Simulation summary

At the r2SCAN+rVV10 level, the reaction Si-N + HF → Si-F + H-N of one molecule with one Si-N bond in a-SiCN:H (39 at.% H, Si36N22C28H54) (a single 1.77 Å bond taken as typical, Si under attack has 1 Si–N and 3 Si–C bonds, leaving N bridges 3 Si with angles of 113° and 119° to the attacked bond) (remark: the glass is a bond-switching model; the highest of 2 saddles) shows a zero-point correction to the transition-state energy (relative to the free gas and the empty glass) of 0.04 eV.
At the r2SCAN+rVV10 level, the reaction Si-O + H2O → Si-OH + H-O of one molecule with one Si-O bond in Si2N2O (amorphous) (representative scissile bond of 1.64 Å, attacked Si center bearing 1 O and 3 N, departing O 2-fold coordinated by Si with a bond angle of 128°) (remark: a learned potential made the glass; the attacked bond doesn't fully break) shows a zero-point correction to the transition-state energy (relative to the free gas and the empty glass) of 0.06 eV.
According to r2SCAN+rVV10, the reaction Si-O + H2O → Si-OH + H-O of one molecule with one Si-O bond in Si32C16O48H32 model of organosilicate glass (SiCOH) in which one bridge in four is CH2 (representative scissile bond of 1.64 Å, attacked Si center bearing 2 O and 2 C, departing O 2-fold coordinated by Si with a bond angle of 131°) (remark: the glass is a bond-switching model; the highest of 2 saddles; rough, as the saddle's unstable mode wasn't resolved) has a zero-point correction to the transition-state energy (relative to the free gas and the empty glass) of 0.07 eV.
At the r2SCAN+rVV10 level, the etch step (*O)SiF3 + HF(g) + NH3(g) → *OH + NH3(g) + SiF4(g) (HF breaking the last Si-O back bond, with NH3 as the proton's relay; once the site has reacted with 1 HF) on a-SiO2 (4.1 F/nm²) (initial coordination shell of the reacting Si: 3 F at 1.56, 1.57 and 1.57 Å plus 1 O at 1.61 Å, scissile bond 1.61 Å, supercell area 1.45 nm²) (remark: one patch of a glass that a learned potential made; one site of one small amorphous model; the saddle covers only a later part of the step; the surface is metastable, as it has a lower form) shows a zero-point correction to the transition-state energy (relative to the separated reactants) of 0.18 eV.
According to r2SCAN+rVV10, the reaction Sr-O + H2O → Sr-OH + H-O of one molecule with one Sr-O bond in SrTiO3 (amorphous) (one Sr–O bond (2.76 Å, chosen for a low saddle-point energy), Sr under attack 7-fold coordinated by O, leaving O shared by 2 Ti and 2 Sr at 93°, 95° and 135° to the bond) (remark: a learned potential made the glass; other bonds change too; the attacked bond doesn't fully break) has a zero-point correction to the transition-state energy (relative to the free gas and the empty glass) of -0.02 eV and a zero-point correction to the reaction energy (from the free gas and the empty glass) of 0.08 eV.